Calculated properties

According to HISS, the (110) surface of GaNi8Pt2 [C2/m] (3.5 Å thick film) (remark: doubtful: it includes the strain energy of another functional's geometry) has a surface energy per unit area of 1.64 J m⁻².
At the r2SCAN+SOC level, the (001) surface of Pt2Ag3 [P42/m] (8.0 Å film) (remark: doubtful: it includes the strain energy of another functional's geometry) shows a surface energy per unit area of 1.45 J m⁻².
According to r2SCAN, the (010) surface of ordered Mg0.5Cd0.25Hg0.25Se [Cm] (8.6 Å thick film) has a surface energy per unit area of 0.39 J m⁻².
At the HISS level, the (110) surface of InPtY2 [P4/mmm] (5.0 Å thick film) (remark: doubtful: it includes the strain energy of another functional's geometry) shows a surface energy per unit area of 0.97 J m⁻².
At the PET-OMat-S (machine-learned potential) level, the (010) surface of Ta11W [Cmmm] (13.9 Å film) shows a surface energy per unit area of 2.22 J m⁻².
According to EAM (force field), the (11-20) surface of Cu3AgCo3 [R3m] (6.4 Å thick film) has a surface energy per unit area of 1.66 J m⁻².
At the MS1 level, the (110) surface of AuBa2P [Fm-3m] (8.3 Å thick film) (remark: doubtful: it includes the strain energy of another functional's geometry) shows a surface energy per unit area of 0.50 J m⁻².
According to SevenNet-0 (machine-learned potential), the (010) surface of Ni3PtSi4 [P21/m] (8.5 Å thick film) has a surface energy per unit area of 1.26 J m⁻².